Simulation summary

WC-type MoN in P-6m2 by DFT (r2SCAN) (remark: without LO-TO splitting) -> highest Γ-point phonon frequency 504 cm⁻¹
ScAl₂N₃ in Imm2 by vdW-DF -> calculated Eg (direct) 2.666 eV
KLiO in Cmce, [100]–[010] shear strain: +2.25% by DFT (r2SCAN) -> calculated Eg (direct) 3.252 eV
Fr2MgH4 in I4/mmm by DFT (r2SCAN) -> reciprocal of the direction-averaged inverse hole effective mass 0.991 m₀
CoPtF₆ in R3̄, +1.6% biaxial strain in (101̄0), no Poisson relaxation by DFT (r2SCAN) (remark: without LO-TO splitting) -> highest Γ-point phonon frequency 554 cm⁻¹
W5Mo3 in P-4m2 by EAM (force field) -> G_Hill 128.9 GPa, VRH Young's modulus 335.2 GPa, elastic constant C11 518.7 GPa, elastic constant C12 162.3 GPa, elastic constant C13 162.8 GPa, elastic constant C33 505.2 GPa
MgTiAuPt in F4̄3m by hybrid DFT (HSE06) (remark: doubtful: it includes the strain energy of another functional's geometry) -> formation energy -0.70 eV atom⁻¹
layered perovskite Rb₂MgF₄, +3% uniaxial strain parallel to [100] by DFT (PBEsol) -> mean atomic volume 16.4 Å³/atom
niobium monoselenide (NbSe) in P6₃/mmc, at the lattice parameters of NbS by hybrid DFT (HSE06) (remark: without LO-TO splitting) -> highest Γ-point phonon frequency 310 cm⁻¹
Ta₂TiVC₄ in Pmm2 by HISS -> calculated bandgap 0.00 eV
Ga₃AlP₃As in R3m by DFT (r2SCAN) -> mean atomic volume 20.9 Å³/atom
Co4Ni4As3P in I4mm by WC (remark: doubtful: it includes the strain energy of another functional's geometry) -> energy of mixing ΔE_mix (reference states: CoNiP and CoNiAs, both in space group P4/nmm) 6.865 meV per atom